4H-SiC, Si-site Ga next to Si-site Ga (Ga<sub>Si</sub>–Ga<sub>Si</sub>), 4H polytype, charge 0, on the Si site with 4 C at 1.89 to 1.90 Å, atom: C with 3 Si at 1.85 to 1.86 Å and 1 Ga at 1.98 Å, 2.0 Å from the defect; r2SCAN ΔSCF (remark: such values missed their lab check; the ground state's spin is unsure; less sure, as charge may have moved towards the hole); C 1s BE shift referenced to the same crystallographic site in the pristine host: -0.50 eV; C 1s XPS chemical shift vs. the mean of all carbon sites in the defect-free crystal: -0.53 eV; core-hole screening component of the carbon 1s XPS chemical shift vs. the same crystallographic site in the defect-free crystal: -0.18 eV
hydroxylated (0001) slab of hexagonal La<sub>2</sub>O<sub>3</sub> bearing 10.0 OH per square nanometer of surface, reaction OH* + NH3 → NH2* + H2O (surface group's replacement), lateral cell area of 1.20 nm²; RPBE//r2SCAN+rVV10 (remark: not checked against measurements; a higher saddle may lie on the way; a lower path may exist; the product isn't quite the equation's; the saddle covers only a later part of the step; the saddle covers only part of the step); reverse reaction barrier relative to the adsorbed product state: 0.02 eV
wurtzite ZnO, O vacancy defect next to Zn-site Si (v<sub>O</sub>–Si<sub>Zn</sub>), total spin moment of 1 μB in the +3 charge state and 0 μB in the +2 charge state; DFT (r2SCAN) (remark: one charge is never the lowest (negative U); the pair isn't bound at some charges; such energies were too low in their lab check); vertical emission energy for radiative capture of an electron by the defect in charge state +3: 0.21 eV; vertical excitation energy from the VBM to the defect level, initial charge state +3: 1.05 eV
diamond-cubic Ge (Fd-3m), substitutional N atom next to a substitutional Al atom (N<sub>Ge</sub>–Al<sub>Ge</sub>), total spin moment of 1 μB in the -1 charge state and 0 μB in the -2 charge state; HSE06 + one-dimensional multiphonon theory (remark: one charge is never the lowest (negative U); the carrier changes its orbital on the way; such values missed their lab check badly, and real capture can be far faster); direct multiphonon electron capture cross-section at 300 K, charge state -1: 7.6e-15 cm²; direct multiphonon electron capture cross-section at 150 K, charge state -1: 7.2e-15 cm²; direct multiphonon electron capture cross-section at 450 K, charge state -1: 7e-15 cm²; electron trapping coefficient at 300 K via direct multiphonon emission, trap charge state -1 prior to capture: 1.9e-07 cm³/s; E<sub>σ</sub> for electron capture near 300 K, initial charge state q = -1: 0.00 eV
reduced-density amorphous InGaZnO<sub>4</sub> (ρ = 4.75 g cm⁻³), In atom (neighbours O at 2.05, 2.11, 2.19, 2.23 and 2.34 Å; H at 2.13 Å; nearest metal Zn at 3.01 Å; 2.13 Å from the defect) at an O vacancy holding one H (charge 0; as H on metal; the missing O was bonded to 2 In and 1 Zn; nearest metals In at 2.1 Å, Zn at 2.2 Å, In at 2.4 Å, Ga at 3.1 Å and Ga at 3.8 Å); DFT (r2SCAN) (remark: not checked against measurements; a learned potential made the glass; it may ionize in a larger cell; this method's Ga and In couplings were 30 to 70% too small in two measured radicals; the isotropic part lacks core polarization; this form is never the stable one in HSE06); isotropic ¹¹⁵In HFCC: 147 MHz; A<sub>min</sub>(¹¹⁵In) (hyperfine principal value of smallest magnitude): 140 MHz; ¹¹⁵In A-tensor principal value (middle by absolute value): 141 MHz; ¹¹⁵In hyperfine coupling tensor principal component (largest in magnitude): 162 MHz
O vacancy with added N near the amorphous Al<sub>2</sub>O<sub>3</sub>/amorphous InGa<sub>3</sub>Zn<sub>2</sub>O<sub>8</sub> interface, d<sub>int</sub> = 5.2 Å (in a-Al<sub>2</sub>O<sub>3</sub>, from interface #1); hybrid DFT (HSE06) (remark: one site in one model; a lower structure may be missing; the defect moves or rebonds away from this site; includes a wider rearrangement of the stack; not checked against measurements); binding energy E<sub>b</sub> referenced to an isolated N atom, positive for a bound state, for the Fermi level at the valence band maximum of amorphous InGa<sub>3</sub>Zn<sub>2</sub>O<sub>8</sub>: 7.38 eV; binding energy of N relative to a free N atom (positive if bound), Fermi level at midgap of amorphous InGa<sub>3</sub>Zn<sub>2</sub>O<sub>8</sub>: 3.09 eV
monoclinic ZrO<sub>2</sub>, Zr-site Be (Be<sub>Zr</sub>), net magnetization 0 μB (q = 0), 1 μB (q = -1), metastable geometry for q = -1; DD-r2SCAN (remark: it has rearranged away from the named sites; the same atoms are lower as another defect; one charge is never the lowest (negative U); one vibration describes it poorly; from an extrapolated curve; such values missed their lab check); mean number of phonons emitted (Huang–Rhys factor) on relaxing in charge state 0 from the charge -1 geometry: 31; mean number of phonons emitted (Huang–Rhys factor) on relaxing in charge state -1 from the charge 0 geometry: 97
single O vacancy near where Al<sub>2</sub>O<sub>3</sub> meets the In-terminated (001) face of InP, 3.3 Å into the amorphous Al2O3 from interface 2, the lower cation-terminated (001) face of InP against Al2O3, at a site bonded to 3 Al; hybrid DFT (HSE06) (remark: one site in one model); net spin polarization N↑ − N↓ in charge state 0: 0.00 Bohr magnetons; smallest Al-Al interatomic distance across the vacant site (charge state 0): 2.69 angstrom
amorphous indium gallium zinc oxide with an atomic ratio of In:Ga:Zn = 10:1:1, H atom (neighbours In at 1.86 Å (which has 4 O), In at 1.94 Å (4 O); nearest O at 2.80 and 2.86 Å) at an O vacancy holding one H (charge -1; as H on metal; the missing O was bonded to 4 In; nearest metals In at 2.0 Å, In at 2.4 Å, Zn at 2.6 Å, In at 2.8 Å and In at 2.8 Å); LAK on r2SCAN geometries (remark: such values missed their lab check, which had only other elements; a learned potential made the glass; it may ionize in a larger cell; metals trap two of the electrons, and in HSE06 such forms are almost never as stable as charge +1; includes a lasting rearrangement of the glass); quadrupolar coupling C_Q(²H): 0.069 MHz; electric-field-gradient (EFG) asymmetry η: 0.12
amorphous HfO2 with 6.7 OH per nm², Cl atom (in Cl3Zr; bonded to Zr; one of 2 alike) of the adsorbed product of the step O-H* + ZrCl4 → O-ZrCl3* + HCl, coverage 0.84 per nm²; HSE06 ΔSCF on r2SCAN+rVV10 geometries (remark: its lab check passed, but had no case like this; one small patch, and a learned potential made the glass; the product may have lower forms); Cl 2p3/2 BE (vs. E<sub>vac</sub> of the adsorbate-free surface, one-point calibration to experiment): 203.09 eV
gas-phase ligand-exchange reaction PtF<sub>6</sub> + SiCl<sub>4</sub> → PtClF<sub>5</sub> + SiCl<sub>3</sub>F; r2SCAN-D4 on a saddle from the learned potential OrbMol-v2 (remark: not checked against measurements; DFT didn't confirm this saddle; strong spin-orbit coupling is left out); transition-state electronic energy relative to the separated reactants, triplet path, step 1 of 2: 4.0 kJ/mol
HfZrO4 (Pc), Mg on Hf's site next to a vacancy of O, polar orthorhombic phase, Hf and Zr in alternate (001) planes, charge +1, spin 1/2, on the O site with 2 Hf and 1 Zr at a mean 2.11 Å, about C1 symmetry, nucleus: Hf with 7 O at 2.03 to 2.28 Å, 3.16 Å from the atom with the most spin; DD-PBE0 on HSE06 geometries (remark: this charge is never the stable one; the isotropic part lacks core polarization); ¹⁷⁷Hf isotropic hyperfine parameter a<sub>iso</sub>: -0.95 MHz; ¹⁷⁷Hf anisotropic hyperfine parameter b (A∥ = a + 2b): 0.16 MHz
isolated Mo adatom on strained Ag(111) (in-plane ε<sub>xx</sub> = ε<sub>yy</sub> = −3%); transition-state theory on RPBE with r2SCAN+rVV10's prefactor (remark: not checked against measurements; only a scale, as the barrier is under 3 kT); Γ<sub>hop</sub> per path in the easiest direction at 25 °C: 5.7e+11 s⁻¹; Γ<sub>hop</sub> per path in the easiest direction at 100 °C: 6.5e+11 s⁻¹; Γ<sub>hop</sub> per path in the easiest direction at 250 °C: 7.6e+11 s⁻¹; Γ<sub>hop</sub> per path in the easiest direction at 400 °C: 8.2e+11 s⁻¹
α-cristobalite SiO<sub>2</sub>(101) slab bearing 4.9 single silanols (≡Si-OH) per square nanometer of surface, band of the bend of OH bonded to Si (mixed with the Si-O stretch of OH bonded to Si; motion of the slab's own bonds; the 2nd highest in wavenumber of 3 such; one mode per cell) at the reacting site after the step Ge-O-H* + HfCl4 → Ge-O-HfCl3* + HCl (earlier: GeCl4 binds at O-H and loses Cl as HCl, then H2O replaces the grafted group's Cl with OH, releasing HCl (three times)), A<sub>cell</sub> = 1.6 nm²; r2SCAN+rVV10 (remark: not checked against measurements; the product may have lower forms); absolute IR intensity A per cell (E-field perpendicular to the surface): 3.4 km/mol
monolayer of MoS2, then modified (S replaced by 2 O: 2.9 per nm²), recoil ejection of SO2 from the surface, kick along the outward normal to the group SO2 as a whole with ligands that it shared with its neighbours, which has 1 S-O and 1 O-Mo bonds to the surface and whose S lies 0.87 Å below the highest atom, 1.40 nm² cell at 0 K, one trajectory after a recoil of 2.577 eV; r2SCAN molecular dynamics (remark: may be off, as the trajectory didn't conserve energy well); restoring force on SO<sub>2</sub> at 20.04 fs: 1.87 eV/Å; restoring force on SO<sub>2</sub> at 44.04 fs: 1.44 eV/Å; restoring force on SO<sub>2</sub> at 80.04 fs: 1.08 eV/Å; restoring force on SO<sub>2</sub> at 266.04 fs: -0.47 eV/Å; restoring force on SO<sub>2</sub> at 401.03 fs: -0.58 eV/Å; restoring force on SO<sub>2</sub> at 452.03 fs: -0.04 eV/Å
the gas-phase abstraction Al(CH3)2Cl + Br → Al(CH2)(CH3)Cl + HBr; ωB97M-V//ωB97X-D3(BJ) (remark: this method missed its lab check on activation energies; the saddle lies below the separated products); enthalpy barrier at 298 K with respect to the free reactants on the doublet potential energy surface: 38.6 kJ/mol
the reaction Ru(acac)2(CO)2* → Ru(acac)(CO)2* + acac* on Ru(10-15) precovered with 5.9 Si per nm², 1.69 nm² cell, acac: acetylacetonate; optB88-vdW//rev-vdW-DF2 (remark: the same calculation in rev-vdW-DF2 missed its lab check on clean surfaces' barriers; DFT didn't follow the whole path); activation energy from the adsorbed reactant: 0.76 eV; E<sub>TS</sub> − E(gas-phase reactant): -1.20 eV
an O vacancy near the interface of SiO2 on 4H-SiC(1-100), 3.1 Å into the amorphous SiO2 from interface 1, at a site bonded to 2 Si; DFT (r2SCAN) (remark: one site in one model; shallow levels aren't counted); thermodynamically stable charge state over the entire 4H-SiC band gap: 0.00 e
SrTiO<sub>3</sub>(001) (tetragonal, SrO-terminated), starting from the bare surface, with 0.8 O per square nanometre exchanged for 2 Br apiece, removal of one surface atom as SrBr2(g), A = 1.21 nm² per surface cell; RPBE//r2SCAN+rVV10 (remark: not checked against measurements; an upper bound); energy required for removal at the least strongly held site found, any ligands being taken from the surface: 4.32 eV
the reactant complex of the gas-phase ligand exchange Cu(dmap)2 + BCl3 → Cu(dmap)Cl + BCl2OCH(CH2N(CH3)2)(CH3), doublet; dmap: 1-dimethylamino-2-propoxide; ωB97X-D3(BJ); B–O distance (bond formed in the reaction): 1.47 angstrom; bond order (Mayer) of the B–O bond formed on going from reactants to products: 0.82
reaction Al(N(CH3)2)3* → Al(N(CH3)2)2* + N(CH3)2* on Al-terminated RuAl(100) precovered with 14.9 Al per nm², lateral cell area: 1.61 nm²; harmonic transition-state theory on r2SCAN+rVV10//rev-vdW-DF2 (remark: the same calculation in rev-vdW-DF2 missed its lab check on clean surfaces' barriers; the layer is metastable; may be too fast, as any rise to the separated fragments isn't counted); log10 of the reactive sticking coefficient at 300 °C: 0.0
OC(O)CCO adsorbed on Ir(100); RPBE//rev-vdW-DF2 (remark: the same calculation in rev-vdW-DF2 missed its lab check); ΔE<sub>form</sub> with H<sub>2</sub>O, CH<sub>4</sub> and H<sub>2</sub> gases as the energy reference: 6.03 eV
hafnon (HfSiO<sub>4</sub>), Hf-site Sr (Sr<sub>Hf</sub>); r2SCAN with HSE06 band edges + a polaron self-interaction correction (remark: a charge may not be stable); 0–0 transition energy for electron capture starting from charge state -1: 5.88 eV; reorganisation energy λ for electron capture by a centre of charge -1: 1.18 eV; mean energy of the phonons coupled to electron capture by a center of charge -1: 77 meV; lower bound to the Huang-Rhys S factor for electron capture at a centre in charge state -1: 15.2; classical barrier for nonradiative electron capture in the -1 charge state: 4.68 eV; FWHM at 300 K of the luminescence from electron capture by a centre of charge -1: 0.75 eV
MgZnO<sub>2</sub> (Pmc2<sub>1</sub>), Mg-site Ag (Ag<sub>Mg</sub>), atomically ordered alloy; DFT (r2SCAN); shortest Ag–O separation, defect charge +1: 2.13 angstrom; Ag displacement from the ideal lattice site, charge state +1: 0.10 angstrom; shortest Ag–O separation, defect charge 0: 2.11 angstrom; Ag displacement from the ideal lattice site, charge state 0: 0.30 angstrom; shortest Ag–O separation, defect charge -1: 2.30 angstrom; Ag displacement from the ideal lattice site, charge state -1: 0.23 angstrom